Calculated properties

## Ac1 K3 O9 Pu2 in P3m1, trigonal
r2SCAN results
electron DOS effective mass: 28 mₑ
effective density of states in the conduction band at room temperature: 3.6e+21 per cm³
spacing of the two lowest conduction bands in the spin channel of the CBM: 0.00 eV
separation between Ec↑ and Ec↓: 0.02 eV
mh*: 22 mₑ
m*_DOS,h: 13 mₑ